Compound	Symmetry	Theory	Result
cubic perovskite strontium nickelate	-	r2SCAN+U	imaginary part of the interband dielectric function at 0.5 eV 28; imaginary part of the interband dielectric function at 0.75 eV 14; imaginary part of the interband dielectric function at 1 eV 13; imaginary part of the interband dielectric function at 1.25 eV 10; imaginary part of the interband dielectric function at 1.5 eV 7.0; imaginary part of the interband dielectric function at 2 eV 4.4
PdAuBi intermetallic	Cmcm, orthorhombic	r²SCAN	G 18.1 GPa; Young modulus 51.1 GPa; Poisson's ratio (μ) 0.41; ρ 13.7 g/cc; incompressibility K 89.8 GPa; A^U 23
niobium metal	Fd-3m, cubic	r²SCAN	C11 249 GPa; C12 139 GPa; C44 43.5 GPa
cesium thallium actinium chloride CsTl2AcCl6	R3, rhombohedral	r2SCAN+rVV10	calculated lowest direct bandgap 4.73 eV; calculated band-gap energy (incl. SOC) 4.16 eV
Nb5B2S2	Cmce	r²SCAN	closest B–B contact distance 1.91 Å; Nb–B nearest-neighbor distance 2.40 Å; Nb–S nearest-neighbor distance 2.55 Å
ordered BaGe0.5Si0.5	Amm2, orthorhombic	r²SCAN	Si 3p electron count per atom (filled states) 3.6; occupied Si 3p band centre relative to EF -2.12 eV
cesium praseodymium cadmium selenide CsPrCdSe3	Cmcm, orthorhombic	r2SCAN+rVV10	bulk modulus K 25 GPa
Zn2Ir2Co2TaZr	P-4m2, tetragonal	r²SCAN	electric field gradient Vzz at Zr 0.64 ×10²¹ V/m²; (Vxx − Vyy)/Vzz at the Zr site 0.00; modulus of the zirconium nuclear quadrupole coupling e²Qq/h 2.72 MHz; highest Zr NQR frequency 0.815 MHz; electric field gradient Vzz at Co -0.55 ×10²¹ V/m²; (Vxx − Vyy)/Vzz at the Co site 0.74